Computed values

We ran HSE on an O atom (bonded to 1 Si at 1.57 Å and 1 Hf at 1.99 Å with an angle of 127°; 2.5 Å from the defect's centre; 0.3 Å into the amorphous HfO2 from the SiO2/HfO2 interface nearest the channel's upper face) at an O vacancy (charge 0; 2.7 Å into the amorphous HfO2 from the SiO2/HfO2 interface nearest the channel's upper face) in a stack of HfO2/SiO2/Si(001) (remark: one small model of the interface) and found that its intrinsic-atomic-orbital (IAO) charge of O (ground state) is -0.84 e.